Simulation summary

Q: What does HISS give for a substitutional Ba impurity at the Hf site adjacent to a vacant O site (BaHf–VO) in baddeleyite-type hafnium oxide (on the O site with 3 Hf neighbours at a mean 2.08 Å, net spin 1 μB at charge -1 and 0 μB at charge -2) (remark: the host also self-traps holes; such values missed their lab check)?
A: The free-to-bound emission linewidth at 0 K (hole capture in charge state -2) is 0.49 eV.

Task: estimate the TASK on r2SCAN geometries result for tin-doped InSb (F-43m) with a dopant concentration of 4.5×10²⁰ atoms/cm³ (3.12% of the antimony replaced) (periodic array of neutral dopants, at the undoped r2SCAN+rVV10 lattice, no spin-orbit coupling) (remark: not checked against measurements).
Answer: EV − EF 0.200 eV and Fermi level position below the conduction band minimum 0.571 eV

Q: What does PBEsol + Landauer transport give for Ta at the Σ17 (410)[001] symmetric tilt CSL boundary in fcc Cu (substituting for Cu, 3.79 solute atoms per nm²) (remark: the same calculation in r2SCAN missed its lab check on pure metals' clean boundaries; may not be converged)?
A: The RA_doped − RA_clean is 0.444 fΩ m², the specific resistance (resistance × area) is 0.572 fΩ m², the mean electron reflection probability is 39.5 % and the Landauer conductance per unit cross-sectional area is 0.6898 ×10¹⁵ S/m².

Q: What does PBEsol ΔSCF on HSE06 geometries give for a Si atom (bonded to 4 Si at 2.37 to 2.54 Å; 1.4 Å from the defect's centre; 0.3 Å into the Si from the interface) at an O vacancy (charge 0; 0.9 Å into the amorphous SiO2 from the interface) in a stack of Si(110)–SiO2 interface (remark: atoms' shifts narrowly missed their lab check; one small model of the interface; the frozen core made Si's shifts 12% too large in test molecules)?
A: The Si 2p CLS vs. the same atom with the defect absent is -0.54 eV, the initial-state part of the defect-induced Si 2p BE shift (same atom, with vs. without the defect) is -0.24 eV and the Si 2p chemical shift due to final-state effects, relative to the same atom in the defect-free system is -0.30 eV.

Q: What does collision theory for hard spheres 5 Å across give for InCl3 + SiHCl → In(SiHCl2)Cl2 (insertion, gas phase) (remark: not checked against measurements; no saddle was found, and the real rate may be far lower; may be far slower at low pressure)?
A: The log10 of the upper-bound bimolecular rate constant in cm³/(molecule·s) at 100 °C (high-pressure limit) is -9.5, the log10 of the upper-bound bimolecular rate constant in cm³/(molecule·s) at 200 °C (high-pressure limit) is -9.5, the log10 of the upper-bound bimolecular rate constant in cm³/(molecule·s) at 300 °C (high-pressure limit) is -9.4 and the log10 of the upper-bound bimolecular rate constant in cm³/(molecule·s) at 400 °C (high-pressure limit) is -9.4.

Q: What does BEEF-vdW on rev-vdW-DF2 geometries give for an ordered monolayer of the amine C18H39N (R-NH2 → RNH2*, R = octadecyl) on bare tetragonal SrTiO3(001), SrO-ended (3.3 molecules per nm², 1 per cell) (remark: not checked against measurements)?
A: The reaction energy per molecule relative to the uncoated surface and gas-phase molecules (negative = favorable) is -1.71 eV.

Q: What does hybrid DFT (HSE06) give for a substitutional Ga impurity at the In site adjacent to a vacant In site (GaIn–VIn) in c-indium oxide (on the In site with 6 O neighbours at a mean 2.19 Å and the In site with 6 O neighbours at a mean 2.19 Å, net spin 3 μB at charge +2 and 2 μB at charge +1) (remark: the same atoms are lower as another defect; the host also self-traps holes; such energies were too low in their lab check)?
A: The vertical absorption energy for exciting a valence band electron to the defect at charge +2 is 1.64 eV.

Q: What does DFT (r2SCAN) give for V_As with 2 H added near the interface of Al2O3 on As-terminated GaAs(001) (0.7 Å into the GaAs from interface 1, the upper As-terminated (001) face of GaAs against Al2O3) (remark: one site in one model; a metastable level in HSE06; the same calculation in HSE06 missed its lab check)?
A: The thermodynamic charge transition level ε(+1/0) referenced to the GaAs valence band maximum is 0.65 eV.

Q: What does RPBE-D3//r2SCAN+rVV10 give for SiHCl3 adsorbate on a substrate-free WSe2 monolayer (coverage 0.66 per nm², intact) (remark: not checked against measurements)?
A: The adsorbate binding energy Eb (more negative = stronger binding) is -0.44 eV.

Q: What does LAK on r2SCAN geometries give for an O atom (bonded to 2 In and 1 Ga at 1.83 to 2.14 Å) in amorphous phase of In-Ga-Zn-O with 3:2:1 cation stoichiometry (defect-free, quenched sample 7) (remark: such values missed their lab check; a learned potential made the glass)?
A: The ¹⁷O C_Q is 4.91 MHz.

Task: estimate the DD-PBE0 on HSE06 geometries result for a substitutional In impurity at the Ga site adjacent to a substitutional Li impurity at the Ga site (InGa–LiGa) in wurtzite gallium nitride (charge -1, spin 1/2, about Cs symmetry, nucleus: In with 4 N at 2.08 to 2.13 Å, part of the defect, 5.05 Å from the atom with the most spin).
Answer: e²Qq/h of ¹¹⁵In -110 MHz and Voronoi atomic spin population ρ 0.002 electrons

Q: What does DFT (r2SCAN) give for the Si-C pair (Si on Ru's site and interstitial C) in Ru (P63/mmc) (96-site supercell, 4.50 Å apart, sharing 1 host neighbour, C beside 6 Ru)?
A: The relaxation volume difference ΔΩ_rel (pair minus sum of isolated defects) is -0.3 Å^3, the maximum host-atom displacement is 0.14 Å, the Bader charge on Si is 0.36 e, the shortest silicon-ruthenium distance is 2.58 Å, the off-center displacement of Si is 0.07 Å and the Bader charge on C is -0.83 e.

Task: estimate the harmonic transition-state theory on RPBE//rev-vdW-DF2 result for the reaction HfCp2N* → HfCp2* + N* on Hf/N-terminated HfN(100) (remark: an adsorbate's ring lies on the surface, and has nearly left its metal; the barrier may be far too high, as the path may not begin at the reactant's lowest pose).
Answer: log10 of the forward rate coefficient in s⁻¹ at 200 °C -15.6, log10 of the forward rate coefficient in s⁻¹ at 300 °C -10.7 and log10 of the forward rate coefficient in s⁻¹ at 400 °C -7.3

Q: What does DFT (r2SCAN) give for diffusion of the Si self-interstitial along the coincidence interface of B20 CoSi(001) with bcc Ta(110) (matched at 6:15 surface cells, rotated by 1°, Ta strained by 2.7% and -3.2%) (remark: this method missed its lab check; an idealized interface; the host has moments that may be an artifact; not relaxed in its magnetic state; the defect's lowest form includes an antisite, and might come apart; r2SCAN probably overstates its magnetism; the interface was relaxed in a higher electronic state)?
A: The defect segregation energy with respect to bulk CoSi (negative = bound) is -4.62 eV.

Q: What does DFT-PBEsol give for the band of the La-O stretch of OH bonded to La (one mode per cell) at the reacting site before the step La-O-H* + HfCl4 → La-O-HfCl3* + HCl (earlier: LaCp3 binds at O-H and loses Cp as CpH, then H2O replaces the grafted group's Cp with OH, releasing CpH (twice)) on α-cristobalite SiO2(101) with a single-silanol density of 4.9 nm⁻² (1.6 nm² cell) (remark: such values missed their lab check in r2SCAN+rVV10; other bonds also changed, which the equation doesn't show; less sure, as it couples to atoms that were held)?
A: The harmonic wavenumber is 543 cm-1.

Task: estimate the PBEsol on r2SCAN+rVV10 geometries result for ferroelectric orthorhombic (Pca2_1) Hf0.5Zr0.5O2(111) sandwiched between short-circuited Pt(111) electrodes (10 cation planes thick, ordered alloy, fcc Pt strained to fit the film, abrupt single-domain model, polarization counted from cubic fluorite) (remark: not checked against measurements; an electrode reconstructed).
Answer: out-of-plane electric field Ez inside the film (negative if antiparallel to P) -0.1 MV/cm